First-principles data

crystal & space group & functional & result \\
\hline
Na2Li2TcO4 & C2/m, No. 12 & DFT (r2SCAN) & magnetization M 0.0 μ_B/atom \\
Mn2FeInC & P4/mmm, No. 123 & DFT (r2SCAN) & ħω_p 1.90 eV; √⟨v_F²⟩ 2.95 ×10⁵ m/s; ρ·λ 42.5 ×10⁻¹⁶ Ω m² \\